Calculated properties

According to r2SCAN+rVV10, AlH2SBr3 (space group Pmn21) has an E_f of -0.82 eV per atom. At the r2SCANh level, BeZn8As6 (space group P21) shows an E_f of -0.22 eV per atom. At the r2SCAN+rVV10 level, Cs2Te3 (space group Cmc21) shows an E_f of -0.92 eV per atom. According to r2SCAN+U, La2Cu2O5 (space group Pna21) has an E_f of -2.42 eV per atom. At the DFT (PBEsol) level, Na3LaTa4O12 (space group Im-3) shows an E_f of -2.80 eV per atom. According to DFT (r2SCAN), Mg2Pt3O8 (space group R-3m) has an E_f of -1.22 eV per atom. According to hybrid DFT (HSE06), GaN (space group P3m1) has an E_f of -0.39 eV per atom. In experiments on GaN (P63mc), the formation enthalpy is -37.7 kcal/mol (standard heat of formation extracted from N2 equilibrium pressure curve, equilibrium N2 pressure). At the DFT (r2SCAN) level, Ca2B2O5 (space group P21/c) shows an E_f of -3.06 eV per atom. As measured, it has a formation enthalpy of -2734.4 kJ/mol, or -3.1489 eV/atom (298 K). According to DFT (r2SCAN), Pr3HfAs2F7 (space group P-3) has an E_f of -3.55 eV per atom. At the DFT (r2SCAN) level, ZrTaPt2Zn2 (space group Pmmn) shows an E_f of -0.69 eV per atom. At the DFT (r2SCAN) level, KMn3N (space group P4/mmm) shows an E_f of 0.43 eV per atom. At the r2SCAN+rVV10 level, RbCuSe (space group P-6m2) shows an E_f of -0.78 eV per atom. At the DFT (r2SCAN) level, C15 PrFe2 (space group Fd-3m) shows an E_f of 0.22 eV per atom. At the DFT (r2SCAN) level, CaBeP2 (space group P21/m) (spin polarization neglected) shows an E_f of -0.86 eV per atom. According to DFT (r2SCAN), NiCuAl3Ge (space group R3m) has an E_f of -0.30 eV per atom. According to DFT (r2SCAN), MgIn2SiP4 (space group I-42m) has an E_f of -0.45 eV per atom. According to rev-vdW-DF2, NSOF7 (space group P1) has an E_f of -1.40 eV per atom. At the DFT (r2SCAN) level, InGaAl2S4 (space group I422) shows an E_f of -0.88 eV per atom. At the DFT (r2SCAN) level, Mg2TaN3 (space group C2/m) shows an E_f of -1.32 eV per atom. At the r2SCAN+rVV10 level, Ga2SnTe4 (space group P4/n) shows an E_f of -0.32 eV per atom. According to r2SCAN+rVV10, K2Sb4S7 (space group C2/c) has an E_f of -0.67 eV per atom. At the r2SCAN+rVV10 level, BiNOF6 (space group P-1) (spin polarization neglected) shows an E_f of -1.58 eV per atom. According to DFT (r2SCAN), Cu4Te3 (space group Pmmn) has an E_f of -0.08 eV per atom. At the r2SCAN+rVV10 level, KCaCu2Sb2 (space group P-3m1) shows an E_f of -0.54 eV per atom.